[G₀W₀@r2SCAN, before the exciton] Li4ZrO4 (lithium orthozirconate) in #63: theoretical fundamental gap from G0W0 without electron–hole interaction = 7.13 eV